Computed values

| formula | symmetry | system | theory | remark | result |
|---|---|---|---|---|---|
| MoNbN2 | P-6m2, #187 | under uniaxial strain of -0.8% in the [0001] direction | PBE | - | a-axis lattice constant 2.962 Å; cell length c 5.458 Å; ρ 8.684 g/cc; average nearest-neighbour interatomic distance 2.180 Å; shortest Mo nearest-neighbour distance 2.173 Å; maximum first-shell bond length around molybdenum 2.173 Å |
| ordered Ge1.5Si1.5N4 | Imm2, #44 | ε_biax = +1.5% in the (001) plane | LDA | - | computed E_g 2.11 eV |
| Ga3PAs2 | P3m1 | P3m1 order with 33% unlike pairs | r2SCAN+D3(BJ) | doubtful: it includes the strain energy of another functional's geometry | E − E(P63mc ordering) -0.020 meV/atom |
| MoSeTe | P-6m2, #187 | +3% [11-20]/[0001] shear strain | rVV10 | without LO-TO splitting | maximum zone-center phonon frequency (no LO-TO splitting) 316 cm-1 |